r²SCAN gives PbAl2SnO6 (Amm2) a mean electron mass of 0.60 m_e.

r2SCAN+SOC gives Ge3Pb6C (R3m) an energy of formation of 0.55 eV/atom.

PBEsol+D3(BJ) gives Ag2CdGeS4 (I-42m) (+2% axial strain in the [100] direction) an energy relative to the unstrained cell of 0.592 meV/atom and a uniaxial stress, positive in tension of 0.428 GPa.

HSE predicts that Ti4IrAg (P4/mmm) (under 8 GPa pressure) has a calculated band gap of 0.00 eV.